Calculated properties

| crystal | space group | functional | theoretical band gap [eV] | expt. |
|---|---|---|---|---|
| Nb<sub>2</sub>Sn<sub>2</sub>O<sub>7</sub> | C2/m, monoclinic | DFT-r2SCAN | 1.9 | Nb2Sn2O7 (pyrochlore, Fd-3m): band gap = 2.4 eV |
| CuZn<sub>4</sub> | I4/mmm, tetragonal | WC | 0.0 | - |
| GaSc2BP4 | Pm | DFT-HSE06 | 0.0 | - |
| Ti5VC3 | P31m | DFT-HSE06 | 0.0 | - |